[PET-OMAD-S (machine-learned potential)] monoclinic Ta3Nb3PN5 [C2, No. 5]: shear modulus (Hill average) = 171.0 GPa, Young's modulus (Hill average) = 427.6 GPa, highest zone-centre vibration of the computed cell = 556.4 cm⁻¹, energy of mixing from TaNbP2 and TaNbN2 in the C2 structure = 159.3 meV/atom, Poisson's ratio (Hill average) = 0.250, longitudinal speed of sound in a polycrystal = 6.812 km/s
[HSE06@PBE] LaYNb2O8 [C2], N substituting for O (site 4 of 4), 1 in 16: theoretical widest gap near the Fermi level = 2.772 eV, theoretical gap between filled and empty levels = 2.085 eV, net spin moment of the cell = 1 μB, largest spin moment on one atom = 0.245 μB
[PBEsol] alpha-Zr [P63/mmc], (10-11) surface, 12.1 Å film: surface energy = 1.7 J/m² [measured: Zr (α (hcp), P63/mmc): mean surface energy 1.9 J/m²]
[LDA] tetragonal TaV2 [I4_1/amd, No. 141], under -1.5% of biaxial strain in the (001) plane (remark: doubtful: the average over energy may be far from the value at the Fermi level itself, and can even change the other way): density of states within about 0.4 eV of the Fermi level = 0.990 states/eV per atom
[PBE] monoclinic ScInN2(100) surface [C2/m, No. 12], 13.6 Å film: ionization potential = 4.1 eV
[PW91] hexagonal TaPbSe2 [P-6m2, No. 187] (remark: doubtful: it includes the strain energy of another functional's geometry): formation energy = -0.7 eV per atom
[LDA] monoclinic Ag3Zn3Sn2 [Pm, No. 6], aluminum substituting for zinc (AlZn) (site 1 of 3), under -0.5% of biaxial strain in the (010) plane (on the ordered crystal's own axes), 16.7% Al: density of states within about 0.4 eV of the Fermi level = 0.305 states/eV per atom
[PBE] orthorhombic HfSi2 (hafnium disilicide) [Fddd, No. 70], vanadium substituting for hafnium, 1 in 12: substitution energy = 0.6 eV